DFT results

SiF4 adsorbed on clean Si(100)-(2×2), primitive cell, buckled dimers (not dissociated, surface concentration 0.85E14 cm-2) was studied in HSE06-D3//r2SCAN+rVV10 (remark: the same calculation in r2SCAN+rVV10 missed its lab check; at best metastable, as a reacted form is lower in r2SCAN+rVV10), where its electronic adsorption energy ΔE_ads, exothermic negative equals -0.38 eV.
Within RPBE-D3//r2SCAN+rVV10, β-Si3N4(0001) with 6.0 F and 6.0 NH per nm² and adsorbed NO (not dissociated, surface concentration 0.67E14 cm-2) (remark: not checked against measurements) is found to have an electronic adsorption energy ΔE_ads, exothermic negative of -0.17 eV.